Calculated properties

Calculations on a surface Ga atom (bonded to 3 N, and to W of the adsorbate; level with the adsorbate-free surface's top heavy atom) beside intact adsorbed W(CO)6 on bare GaN(10-10) (coverage 1.01 per nm²) with r2SCAN on r2SCAN+rVV10 geometries (remark: at best metastable, as a reacted form is lower) yield a ground-state partial charge on Ga from Bader analysis of 1.48 e and a Bader charge of Ga with the core hole (hole charge included) of 1.60 e. Calculations on a Be–S defect pair (Be(Ga)–S(O)) in monoclinic gallium(III) oxide (charge +3, on the O site with 4 Ga at 1.87 to 2.07 Å and the Ga site with 6 O at 1.94 to 2.07 Å) with DFT (r2SCAN) yield an average Bader charge of 2 Ga atoms 3.2 Å from the defect center of 1.98 e, a Bader charge on a single O atom at 3.6 Å from the defect centre of -1.28 e, an average Bader charge of 2 Ga atoms 3.8 Å from the defect center of 1.90 e, a Bader charge on a single O atom at 3.8 Å from the defect centre of -1.29 e and a Bader charge on a single O atom at 3.9 Å from the defect centre of -1.31 e.